Simulation summary

GGA-PBEsol predicts that cubic lead hafnate (at 2 GPa) (remark: doubtful) has a hole effective mass mh* harmonically averaged over directions of 1.594 m_0.
PBE+D3(BJ) predicts that CdZnSi₂O₆ in R3 (uniaxially strained by +3% along [1-100]) (remark: doubtful) has a hole effective mass mh* harmonically averaged over directions of 2.054 m_0.
GGA-PBEsol gives TiSiO₄ (titanium orthosilicate) in F-43m (at 1.5 GPa) (remark: doubtful) a hole effective mass mh* harmonically averaged over directions of 1.628 m_0.
GGA-PBEsol gives ordered Ga₀.₅Al₀.₅N in P3m1 ((0001) biaxial strain, ε = -1.6%) a hole effective mass mh* harmonically averaged over directions of 0.656 m_0, an E_strained − E_unstrained of 8.159 meV/atom and a ⟨σ∥⟩ (tension positive) of -7.524 GPa.
GGA-PBEsol gives ordered Ge₀.₂₅Si₀.₇₅O₂ in C2/m (ε_biax = +2% in the (100) plane, all other strains zero) a hole effective mass mh* harmonically averaged over directions of 1.270 m_0, an E_strained − E_unstrained of 13.41 meV/atom and a ⟨σ∥⟩ (tension positive) of 13.16 GPa.
r2SCAN+D3(BJ) gives SnBr₄ (tin tetrabromide) in P2₁/c (at 6 GPa) a hole effective mass mh* harmonically averaged over directions of 0.714 m_0.
r²SCAN gives In5ScN6 in P31m a hole effective mass mh* harmonically averaged over directions of 0.424 m_0, a Voigt–Reuss–Hill shear modulus of 53.55 GPa, a modulus of elasticity (Hill average) of 142.7 GPa, an elastic modulus C11 of 220.9 GPa and an elastic modulus C12 of 114.4 GPa.
GGA-PBE predicts that GeSiN₂O in Cc ((100) biaxial strain, ε = +1%) (remark: doubtful) has a hole effective mass mh* harmonically averaged over directions of 5.657 m_0.